Q: What does transition-state theory on ωB97M-V//r²SCAN+rVV10 give for the reaction N-H* + Ir(MeCp)(chd) → N-Ir(chd)* + MeCpH (Ir(MeCp)(chd) = (1,3-cyclohexadiene)(methylcyclopentadienyl)iridium) on a-Si$_{3}$N$_{4}$ with 4.3 NH$_{2}$/nm² and 4.3 NH/nm² (10 Pa gas pressure, 1.16 nm² cell) (remark: r2SCAN+rVV10 missed its lab check on sticking probabilities; a higher saddle may lie on the way; its edge-sharing tetrahedra may be unusually reactive; one patch of a glass that a learned potential made; the slab has a lower form)?
A: The Arrhenius activation energy for reaction from the adsorbed state (250 °C) is 2.12 eV, the base-10 logarithm of the unimolecular rate constant from the adsorbed state in s⁻¹ at 250 °C is -8.4 and the lg of the reactive collision probability at the surface at 250 °C is -17.3.

Q: What does HSE06-D3(BJ)//r²SCAN+rVV10 give for the reaction O-H* + Ru(EtCp)2 → O-Ru(EtCp)* + EtCpH (Ru(EtCp)2 = bis(ethylcyclopentadienyl)ruthenium) on HfO$_{2}$($\bar{1}$11) (monoclinic, hydroxylated, terminal OH 2.3/nm², bridging OH 2.3/nm²) (1.31 nm² supercell) (remark: r2SCAN+rVV10 missed its lab check on barriers)?
A: The transition-state energy relative to the adsorbed state is 2.26 eV and the transition-state energy relative to the separated reactants is 0.97 eV.

Q: What does transition-state theory on rev-vdW-DF2//r²SCAN+rVV10 give for the reaction [CH3S]* + Mo(CO)6 → [CH3S]Mo(CO)5* + CO at a full inhibitor layer of methanethiol (bound by MeSH → CH3S* + ½ H2; 6.2 per nm²), less one molecule per cell, on clean (100)-oriented TiN surface (10 Pa gas pressure, 1.78 nm² cell) (remark: not checked against measurements; with estimated vibrations)?
A: The Arrhenius activation energy for reaction from the adsorbed state (250 °C) is 1.53 eV, the base-10 logarithm of the unimolecular rate constant from the adsorbed state in s⁻¹ at 250 °C is -4.2, the lg(k$_{rev}$/s⁻¹), T = 250 °C is 8.5 and the lg of the reactive collision probability at the surface at 250 °C is -18.7.

Task: estimate the r²SCAN+rVV10 result for the reaction O-H* + Ru(tmm)(CO)3 → O-Ru(CO)3(tmm·H)* (Ru(tmm)(CO)3 = tricarbonyl(trimethylenemethane)ruthenium) at a full inhibitor layer of (tert-butyl)(dimethylamino)dimethylsilane (bound by SiMe2(tBu)(NMe2) + H* → SiC6H15* + C2H7N; 0.7 per nm²) on methylated amorphous SiO2 (a model of SiOCH), with 2.8 Si-CH3 and 1.4 OH per nm² (1.45 nm² cell) (remark: one patch of a glass that a learned potential made; the slab may have a lower form).
Answer: Bader atomic charge of the O atom taking part in the reaction, at the transition state -1.43 e, Bader atomic charge of the H atom taking part in the reaction, at the transition state 0.50 e, Bader atomic charge of the Ru atom taking part in the reaction, at the transition state 1.03 e and Bader atomic charge of the C atom taking part in the reaction, at the transition state -0.18 e

Q: What does transition-state theory on optB88-vdW//r²SCAN+rVV10 give for H2 adsorbed on a full inhibitor layer of butyl(dimethylamino)dimethylsilane (bound by SiMe2(nBu)(NMe2) → SiC8H20N* + ½ H2; 1.3 per nm²) on bare Cu(111) slab (1.48 nm² supercell) (remark: r2SCAN+rVV10 missed its lab check on layers' densities and losses)?
A: The Arrhenius activation energy of molecular desorption at 250 °C is 0.03 eV, the log10[k$_{des}$,mol (s⁻¹)] at 150 °C is 12.3, the log10[k$_{des}$,mol (s⁻¹)] at 250 °C is 12.4, the log10[k$_{des}$,mol (s⁻¹)] at 350 °C is 12.4 and the log10[k$_{des}$,mol (s⁻¹)] at 450 °C is 12.4.

Q: What does transition-state theory on rev-vdW-DF2//r²SCAN+rVV10 give for the reaction [C6H5N]H* + MoOCl4 → [C6H5N]MoCl4(OH)* at a full inhibitor layer of aniline (bound by aniline → C6H6N* + ½ H2; 2.7 per nm²) on bare W(110) slab (10 Pa gas pressure, 1.48 nm² cell) (remark: not checked against measurements; the product can fall back, so it assumes a further step that takes 1 s; with estimated vibrations)?
A: The base-10 logarithm of the per-site net rate in s⁻¹ at 250 °C, assuming no competing reactions is -6.7, the base-10 logarithm of the per-site net rate in s⁻¹ at 400 °C, assuming no competing reactions is -5.2 and the base-10 logarithm of the per-site net rate in s⁻¹ at 550 °C, assuming no competing reactions is -4.3.

Task: estimate the transition-state theory on optB88-vdW//r²SCAN+rVV10 result for tricarbonyl(trimethylenemethane)ruthenium adsorbed on a full inhibitor layer of phenol (bound by phenol → C6H5O* + ½ H2; 2.5 per nm²) on bare Ru(0001) (1.57 nm² cell, gas at 10 Pa) (remark: not checked against measurements; with estimated vibrations).
Answer: log10 of the equilibrium fractional coverage of the molecular (non-dissociated) precursor state at 250 °C, ignoring its reactions -7.7

Task: estimate the transition-state theory on r²SCAN+rVV10 result for tricarbonyl(trimethylenemethane)ruthenium adsorbed on a full inhibitor layer of 3-hexyne (bound by hexyne + H* → C6H11*; 2.7 per nm²), less one molecule per cell, on amorphous WO3 with 4.1 OH per nm² (a model of tungsten's native oxide) (1.46 nm² cell, gas at 10 Pa) (remark: not checked against measurements; one patch of a glass that a learned potential made; with estimated vibrations).
Answer: log10 of the equilibrium fractional coverage of the molecular (non-dissociated) precursor state at 250 °C, ignoring its reactions -7.5